DFT results

## Be3MgTeSe3 (P63mc)
r²SCAN+rVV10 results
magnetization M: 0.00 μB per atom